{"compound": "Li2SiGeO5", "space_group": "#9", "method": "AM05", "remark": "doubtful: it includes the strain energy of another functional's geometry", "energy relative to the composition-weighted average of Li2Si2O5 and Li2Ge2O5 in their Ccc2 forms [meV/atom]": 4.432}